| Formula | Symmetry | Theory | Result |
|---|---|---|---|
| intermetallic Fe2Pd6Ga | C2/m, monoclinic | r²SCAN | Fe 3d contribution to N(EF) in states per eV per Fe atom 0.67; Pd 4d contribution to N(EF) in states per eV per Pd atom 0.26; Ga 4s contribution to N(EF) in states per eV per Ga atom 0.071; Ga 4p contribution to N(EF) in states per eV per Ga atom 0.36 |
| LaPdBi | P63/mmc | r2SCAN+rVV10 | La 5d contribution to N(EF) in states per eV per La atom 0.24; La 4f contribution to N(EF) in states per eV per La atom 0.013; Pd 4d contribution to N(EF) in states per eV per Pd atom 0.053; Bi 6s contribution to N(EF) in states per eV per Bi atom 0.005; Bi 6p contribution to N(EF) in states per eV per Bi atom 0.022 |
| CsTl2ZrBr8 | P2/m | r2SCAN+rVV10 | Tl 6s contribution to N(EF) in states per eV per Tl atom 0.003; Tl 6p contribution to N(EF) in states per eV per Tl atom 0.003; Zr 4d contribution to N(EF) in states per eV per Zr atom 0.001; Br 4p contribution to N(EF) in states per eV per Br atom 0.064 |
| intermetallic LaMnGa4 | Pmma, orthorhombic | r²SCAN | La 5d contribution to N(EF) in states per eV per La atom 0.37; La 4f contribution to N(EF) in states per eV per La atom 0.078; Mn 3d contribution to N(EF) in states per eV per Mn atom 0.57; Ga 4s contribution to N(EF) in states per eV per Ga atom 0.041; Ga 4p contribution to N(EF) in states per eV per Ga atom 0.19 |
| MgTiAu2 | Fm-3m | r²SCAN | Ti 3d contribution to N(EF) in states per eV per Ti atom 1.73; Au 5d contribution to N(EF) in states per eV per Au atom 0.12 |
| intermetallic La6Fe | Pnma, orthorhombic | r²SCAN | La 5d contribution to N(EF) in states per eV per La atom 0.83; La 4f contribution to N(EF) in states per eV per La atom 0.089; Fe 3d contribution to N(EF) in states per eV per Fe atom 0.41 |
| As1 Bi1 C2 Zr4 | P-6m2, hexagonal | r²SCAN | Zr 4d contribution to N(EF) in states per eV per Zr atom 0.63; C 2p contribution to N(EF) in states per eV per C atom 0.10; Bi 6s contribution to N(EF) in states per eV per Bi atom 0.049; Bi 6p contribution to N(EF) in states per eV per Bi atom 0.59; As 4s contribution to N(EF) in states per eV per As atom 0.009; As 4p contribution to N(EF) in states per eV per As atom 0.31 |
| potassium copper plutonium chloride (K3Cu2PuCl9) | C2/m, monoclinic | r2SCAN+U+rVV10 | Cu 3d contribution to N(EF) in states per eV per Cu atom 0.37; Pu 6d contribution to N(EF) in states per eV per Pu atom 0.014; Pu 5f contribution to N(EF) in states per eV per Pu atom 2.90; Cl 3p contribution to N(EF) in states per eV per Cl atom 0.069 |
| silver gold tantalum sulfide (AgAuTa2S4) | P-3m1, trigonal | r²SCAN | Ag 4d contribution to N(EF) in states per eV per Ag atom 0.013; Au 5d contribution to N(EF) in states per eV per Au atom 0.017; Ta 5d contribution to N(EF) in states per eV per Ta atom 0.28; S 3p contribution to N(EF) in states per eV per S atom 0.032 |
| intermetallic MgPt5Ga | P4/mmm, tetragonal | r²SCAN | Pt 5d contribution to N(EF) in states per eV per Pt atom 0.85; Ga 4s contribution to N(EF) in states per eV per Ga atom 0.097; Ga 4p contribution to N(EF) in states per eV per Ga atom 0.39 |
| Ag4 O4 S1 | I-42m, tetragonal | r²SCAN | Ag 4d contribution to N(EF) in states per eV per Ag atom 0.008; S 3p contribution to N(EF) in states per eV per S atom 0.001; O 2p contribution to N(EF) in states per eV per O atom 0.004 |
| intermetallic Au3Al | Immm, orthorhombic | r²SCAN | Au 5d contribution to N(EF) in states per eV per Au atom 0.069; Al 3p contribution to N(EF) in states per eV per Al atom 0.31 |